Calculated properties

MnCoRuSb in F4̄3m was studied in DFT-r2SCAN, where its highest magnetic moment on any atom equals 3.62 Bohr magnetons, its magnetization equals 1.02 T, its magnitude of the spin polarization at the Fermi level equals 87 % and its ferromagnetic stabilization energy relative to the lowest competing magnetic order equals 165 meV per magnetic atom.